First-principles data

Task: estimate the rev-vdW-DF2 result for the reaction Ru(cyclo[CH2CHCHCHCHCH])* → Ru* + cyclo[CH2CHCHCHCHCH]* on Ru(0001) precovered with 9.8 O per nm² (1.02 nm² cell) (remark: this method missed its lab check on clean surfaces' barriers; the layer rearranges into a higher form than its reference, and a lower one may exist; an adsorbed state may be short-lived; the barrier may be too high, as the path starts above the reactants' lowest state; DFT didn't follow the whole path).
Answer: reverse barrier referenced to the products adsorbed separately 1.89 eV

Q: What does optB88-vdW//rev-vdW-DF2 give for the reaction MoO2F* → MoO2* + F* on Mo(110) precovered with 7.1 C per nm² (1.12 nm² cell) (remark: the same calculation in rev-vdW-DF2 missed its lab check on clean surfaces' barriers; the surface itself rearranges; the layer rearranges into a higher form than its reference, and a lower one may exist; the layer has a lower arrangement that the search missed; the barrier may be too high, as the path starts above the reactants' lowest state; the search may have missed a lower arrangement of the layer; may include a further rebuilding of the surface; DFT didn't follow the whole path)?
A: The reverse barrier referenced to the products adsorbed separately is 1.64 eV.

Task: estimate the optB88-vdW//rev-vdW-DF2 result for the reaction CuCl* + Al* → AlCl* + Cu* on Al-terminated θ-CuAl2(001) precovered with 15.7 Al per nm² (1.46 nm² of surface per periodic cell) (remark: the same calculation in rev-vdW-DF2 missed its lab check on clean surfaces' barriers; the surface itself rearranges; an adsorbed state may be short-lived; the barrier may be too low, as DFT didn't follow the whole path; only an estimate, as no saddle converged).
Answer: reverse barrier referenced to the products adsorbed separately 0.96 eV

Q: What does RPBE//rev-vdW-DF2 give for the reaction SiCl* → Cl* + Si* on Si-terminated tetragonal MoSi2(112) precovered with 4.8 Si per nm² (1.24 nm² cell) (remark: an adsorbed state may be short-lived; the barrier may be far too high, as the path may not begin at the reactant's lowest pose; the surface itself rearranges; a lower path, on which other bonds change too, may exist)?
A: The reverse barrier referenced to the products adsorbed separately is 1.25 eV.

Task: estimate the RPBE//rev-vdW-DF2 result for the surface reaction SiHF_ad → SiH_ad + F_ad on Si-precovered, Si-terminated C54-TiSi2(111) (17.6 Si_ad nm⁻²) (1.36 nm² of surface per periodic cell) (remark: the surface itself rearranges; the layer rearranges into a lower form than its reference; an adsorbed state may be short-lived; the layer has a lower arrangement that the search missed; the search may have missed a lower arrangement of the layer).
Answer: reverse barrier referenced to the products adsorbed separately 1.09 eV

Task: estimate the RPBE//rev-vdW-DF2 result for the splitting of adsorbed H2 into 2 adsorbed hydrogen atoms on the rhodium (111) surface carrying 3.0 PF3 species per square nanometer (1.01 nm² of surface per periodic cell).
Answer: reverse barrier referenced to the products adsorbed separately 0.49 eV, ETS − E(gas-phase reactant) -0.19 eV and transition-state destabilization relative to the clean surface, both energies referenced to the gas (positive = less stable) 0.01 eV

Q: What does optB88-vdW//rev-vdW-DF2 give for the IrCl dissociation step (IrCl(a) → Ir(a) + Cl(a)) on Ir(111) with an existing silicon adlayer of 16.5 atoms/nm² (1.03 nm² of surface per periodic cell) (remark: the same calculation in rev-vdW-DF2 missed its lab check on clean surfaces' barriers; the surface itself rearranges; the layer has a lower arrangement that the search missed; the saddle has no imaginary mode on a rigid slab; counts from the reactant's rearranged layer; the top may be too high, as its layer is in a higher form than the reactant's; the layer is metastable)?
A: The reverse barrier referenced to the products adsorbed separately is 1.24 eV.